Simulation summary

With SCAN+rVV10, we obtain for ordered SrHf0.5Zr0.5O3 (Cm, No. 8) (remark: doubtful) a hole effective mass (harmonic mean over directions) of 2.893 m_e.

Calculations on SrZrF6 (Fm-3m) with r2SCAN (remark: doubtful) yield a hole effective mass (harmonic mean over directions) of 6.112 m_e.